[r²SCAN ΔSCF on r²SCAN+rVV10 geometries] bare monoclinic-phase HfO₂ (001) substrate, surface Hf atom (bonded to 6 O, and to Cl of the adsorbate; 1.1 Å below the adsorbate-free surface's top heavy atom) beside intact adsorbed BCl3, θ = 0.95 nm⁻² (remark: its lab check passed, but had no case like this; the surface is metastable, as it has a lower form; its calibration, in a metal, may not carry over; at best metastable, as a reacted form is lower; a bond of the surface opens; less sure for a transition metal in a compound): Hf 4f7/2 binding energy (referenced to the vacuum level of the adsorbate-free surface, calibrated to one measured line) = 21.85 eV